Computed values

[DFT-r2SCAN] extrinsic stacking fault on (1 1 1) with displacement vector 1/6[1 1 -2] on each of two planes in fcc Cu: circumradius of the largest empty Delaunay sphere through the nuclei = 1.79 Å
[HSE06 (relaxed in HSE06)] H interstitial in amorphous InGaZnO4, 168-atom sample no. 4, Fermi level at the conduction band minimum, against ½H2 (remark: a learned potential made the glass; the activation energy is too high, to judge by measurements; the highest saddle's energy is only estimated): E_f + Em (lowest formation energy, long-range migration barrier), q = +1 = 0.43 eV
[DFT-HSE06] diamond cubic elemental silicon, Ir substitutional (IrSi), charge 0, spin 1/2, about C3v symmetry, nucleus: Si with 4 Si at 2.35 to 2.36 Å, 6.01 Å from the atom with the most spin, mean of 3 alike (remark: the isotropic part lacks core polarization): smallest-magnitude principal value of the ²⁹Si hyperfine tensor = -13.5 MHz, ²⁹Si principal hyperfine coupling constant (intermediate in magnitude) = -13.8 MHz, ²⁹Si principal hyperfine coupling constant of largest magnitude = -20.1 MHz
[rev-vdW-DF2//r2SCAN+rVV10] clean ruthenium (0001) surface, reaction C2H3O2* + NH3 → AcOH + NH2* at a full inhibitor layer of acetic acid (bound by AcOH → C2H3O2* + ½ H2; 7.6 per nm²), 1.57 nm² cell (remark: r2SCAN+rVV10 missed its lab check on layers' densities and losses; includes a rearrangement of the surface): activation energy from the adsorbed state = 1.39 eV
[HSE06-D3(BJ)//r2SCAN+rVV10] amorphous SiO2 surface bearing 4.1 OH per square nanometer, etch step (*O)2SiCl2 + HCl(g) → (*O)SiCl3 + *OH (HCl breaking the Si-O back bond; once the site has reacted with 1 HCl), at the Si that starts bonded to O at 1.60, O at 1.61, Cl at 2.03 and Cl at 2.04 Å, whose 1.61 Å bond breaks, 1.45 nm² cell (remark: not checked against measurements; one patch of a glass that a learned potential made; one site of one small amorphous model; the surface is metastable, as it has a lower form): pre-reaction adsorption energy (negative = favorable) = -0.44 eV, energy of the product state with respect to the non-interacting reactants = -0.13 eV
[r2SCAN with half a core hole] a-InGaZnO (In:Ga:Zn = 2:1:1), O atom (of a hydroxyl; neighbours Zn at 1.98 Å (which has 5 O), In at 2.06 Å (5 O); H at 0.985 Å; 0.98 Å from the defect) at interstitial H (charge +1; as a hydroxyl; nearest metals Zn at 2.5 Å, In at 2.5 Å, In at 2.6 Å, Ga at 2.7 Å and In at 3.1 Å), 1 eV broadening, energy scale calibrated to ZnO's measured peak (remark: such values missed their lab check; a learned potential made the glass): O K-edge absorption threshold (taken at a cross-section of 0.25 Mb) = 532.85 eV, absorption-weighted mean photon energy ⟨E⟩ at the O K edge from 528 to 548 eV = 540.25 eV, energy of the 1st of 3 peaks in the oxygen K-edge X-ray absorption spectrum = 534.5 eV, O K-edge XAS peak position (peak 2 of 3) = 540.1 eV, O K-edge XANES peak position (peak 3 of 3) = 541.5 eV
[ωB97M-V//ωB97X-D3(BJ)] gaseous NbOCl2, name: dichlorooxoniobium (remark: not checked against measurements; a ground state's spin is unsure): adiabatic electron affinity = 2.16 eV, first VDE of the corresponding monoanion = 2.44 eV
[DFT-r2SCAN] monoclinic Hf0.5Zr0.5O2, space group P21/c, clamped to the polar phase's (111) plane at +1% biaxial strain, in its own lowest orientation, one quasi-random Hf16Zr16O64 cell (remark: not checked against measurements): tr(ε^S)/3 (static, relative) = 20.0, static permittivity normal to the film at fixed strain, with its long axis at about 55° to the film's normal, its twofold axis at about 55° to the film's normal and the normal within its obtuse angle = 21.3, direction-averaged optical permittivity = 4.88, lowest principal static dielectric constant at constant strain = 17.1, intermediate principal clamped static permittivity ε^S = 21.0, largest principal static dielectric constant at fixed strain = 22.0